Calculated properties

rhombohedral BiAlO3 (space group R3c, #161) by LDA => ΔEf -2.5 eV per atom
Mn3Pt (space group Pm-3m) by r2SCAN => net magnetic moment μ 2.7 μB/atom
cubic TiPtSi (space group F-43m, #216), under 12 GPa pressure by TM => computed band gap Eg 1.0 eV
monoclinic CdCl3 (space group C2, #5) by PBEsol (remark: without LO-TO splitting) => highest-frequency Γ mode without LO–TO splitting 288 cm-1